rhombohedral Hg1 Mn1 S2 in R3m, #160 | r2SCAN meta-GGA | shear elastic modulus: 16 GPa | Young's modulus E: 43 GPa
rhombohedral Ca4 Ir3 Ni1 O14 in R-3m, #166 | r2SCAN meta-GGA | shear elastic modulus: 84 GPa | Young's modulus E: 214 GPa
monoclinic BaVO(H2PO4)(PO4)·H2O in P2_1/c, #14 | r2SCAN+U | shear elastic modulus: 35 GPa | Young's modulus E: 88 GPa
orthorhombic Ge2 Mn1 Ni1 Ti2 in Pmn2_1, #31 | r2SCAN+rVV10 | shear elastic modulus: 82 GPa | Young's modulus E: 208 GPa
ZnMo2O7 in P1 | r2SCAN meta-GGA | shear elastic modulus: 31 GPa | Young's modulus E: 79 GPa
tetragonal Al1 Ga1 Mn2 in I4/mmm, #139 | r2SCAN meta-GGA | shear elastic modulus: 76 GPa | Young's modulus E: 183 GPa
tetragonal Al5 Be20 Co1 Cr2 Ni2 in I-4m2, #119 | r2SCAN meta-GGA | shear elastic modulus: 148.1 GPa | Young's modulus E: 330 GPa
zinc-blende thallium antimonide | r2SCAN+rVV10 | shear elastic modulus: 16 GPa | Young's modulus E: 42 GPa
orthorhombic Au1 C3 Ga2 Hf2 Mn4 in Cmcm, #63 | r2SCAN meta-GGA | shear elastic modulus: 95 GPa | Young's modulus E: 220 GPa
rhombohedral O6 Sc1 Y3 in R3, #146 | r2SCAN meta-GGA | shear elastic modulus: 70 GPa | Young's modulus E: 183 GPa
Mg14Cd4Ni3O21 in C2/m | r2SCAN+U | shear elastic modulus: 103 GPa | Young's modulus E: 255 GPa
cubic As7 Ge4 Sb1 Zn4 in F-43m, #216 | r2SCAN meta-GGA | shear elastic modulus: 19 GPa | Young's modulus E: 53 GPa
hexagonal Ga1 Ti1 V1 in P6_3/mmc, #194 | DFT (PBEsol) | shear elastic modulus: 84 GPa | Young's modulus E: 214 GPa
monoclinic dimolybdenum pentoxide (Mo2O5) in C2/c, #15 | r2SCAN+U | shear elastic modulus: 38 GPa | Young's modulus E: 93 GPa
monoclinic B4 Ti3 V1 in Pm, #6 | DFT (PBEsol) | shear elastic modulus: 209.6 GPa | Young's modulus E: 484 GPa
Cu8Mg3O16 in P-4 | r2SCAN meta-GGA | shear elastic modulus: 38 GPa | Young's modulus E: 102 GPa
orthorhombic distrontium copper trioxide (Sr2CuO3) in Immm, #71 | r2SCAN+U | shear elastic modulus: 61 GPa | Young's modulus E: 154 GPa
rhombohedral Co3 Cu5 in R-3m, #166 | r2SCAN meta-GGA | shear elastic modulus: 69 GPa | Young's modulus E: 184 GPa
tetragonal Ge1 Mn1 O4 in I4_1md, #109 | r2SCAN meta-GGA | shear elastic modulus: 140 GPa | Young's modulus E: 355 GPa
Sc8CrCo15 in R-3m, no spin | r2SCAN meta-GGA | shear elastic modulus: 66 GPa | Young's modulus E: 176 GPa
monoclinic Ga2 Se2 Te1 in Cc, #9 | r2SCAN+rVV10 | shear elastic modulus: 24 GPa | Young's modulus E: 59 GPa
hexagonal Al2 Ni9 Si7 Zr9 in P-6m2, #187 | r2SCAN meta-GGA | shear elastic modulus: 81 GPa | Young's modulus E: 208 GPa
orthorhombic Nb4 Si5 V2 in Ibam, #72 | r2SCAN meta-GGA | shear elastic modulus: 130 GPa | Young's modulus E: 322 GPa
triclinic Gd1 I5 La3 Ru1 in P1, #1 | r2SCAN meta-GGA | shear elastic modulus: 11 GPa | Young's modulus E: 27 GPa